{"formula": "Br3Cs2Cu2I3Mg", "sg": "P2_1/m", "xc": "r2SCAN+rVV10", "bulk modulus B0 [GPa]": 17}
{"formula": "Mg2NiF6", "sg": "P42/mnm", "case": "(100) surface", "xc": "r2SCAN", "γ_surf [J/m²]": 0.87}
{"formula": "B12Ir12NaSr4", "sg": "F222", "case": "neutral vacancy on the strontium sublattice", "xc": "r2SCAN", "change in net magnetic moment per vacancy [μ_B]": 0.00}
{"formula": "Cs15Ca16RhI16Br32", "sg": "Cm", "xc": "r2SCAN0", "enthalpy of formation [eV per atom]": -2.15}
{"formula": "BaCaO6Ti2 (210)", "sg": "Pmc2_1", "xc": "r2SCAN", "remark": "perhaps lowered by a distortion", "γ_surf [J/m²]": 1.02}
{"formula": "P2Ra2S6", "sg": "P2_1/c", "xc": "HSE06", "computed band gap [eV]": 4.17}
{"formula": "Co5Ga4Te2", "sg": "R-3m", "xc": "r2SCAN", "magnetic moment [μB/atom]": 0.00}
{"formula": "zinc diselenite (ZnSe2O5)", "sg": "Pbcn", "xc": "r2SCAN+rVV10", "bulk modulus B0 [GPa]": 74}
{"formula": "ordered SnTe0.5Se0.5", "sg": "Pmc2_1", "xc": "r2SCAN+rVV10", "volume per atom [A^3/atom]": 30.1}
{"formula": "HKMoO4", "sg": "P2_12_12_1", "xc": "r2SCAN", "stabilization energy due to electron self-trapping [eV]": 1.79, "separation between the self-trapped electron level and the bottom of the conduction band [eV]": 3.49, "Mo-centered electron polaron level depth [eV]": 3.49}
{"formula": "Ba3N6O6SrW3Zr", "sg": "Cc", "xc": "r2SCAN+rVV10", "volume per atom [A^3/atom]": 14.1}
{"formula": "tetragonal CrB", "sg": "I41/amd", "case": "(114) surface", "xc": "r2SCAN", "WF [eV]": 4.62, "expt.": "CrB (Cmcm): work function = 3.03 eV (298 K)"}
{"formula": "O18Sr6Ta5", "sg": "R-3", "xc": "r2SCAN", "shear elastic modulus [GPa]": 73, "modulus of elasticity [GPa]": 187}
{"formula": "Fe31O48", "sg": "R3", "xc": "r2SCAN+U", "magnetic moment [μB/atom]": 0.03}
{"formula": "Cu2Ni3Sc (131)", "sg": "Cmmm", "case": "non-spin-polarized", "xc": "r2SCAN", "γ_surf [J/m²]": 1.91}
{"formula": "CuNi2Ta (001)", "sg": "C2/m", "xc": "RPBE", "RPBE adsorption energy of H [eV]": -0.14, "RPBE adsorption energy of OH [eV]": 0.23, "energy of adsorption of H minus that of OH using the Hammer–Hansen–Nørskov revised PBE (RPBE) functional [eV]": -0.37}